formula, system, theory, remark, spin density integrated over the atom's Voronoi cell [electrons]
Si, "Y_{i} center, charge 0, spin 3/2, about Td symmetry, nucleus: Si with 4 Si at 2.33 to 2.35 Å, 4.56 Å from the atom with the most spin, mean of 12 alike", DD-PBE0 on HSE06 geometries, the ground state is unsure; probably depends on the cell's size, 0.018